Computed values

delta-Pd$_2$Al$_3$ (#164), at 4.5 GPa; PBEsol (remark: without LO-TO splitting); highest Γ-point phonon frequency: 359 cm⁻¹
Al2 K2 Po3 Te1 (#42); PBEsol; relative permittivity ε$_r$ (electronic contribution, averaged over directions): 7.914; orientationally averaged refractive index in the long-wavelength limit: 2.813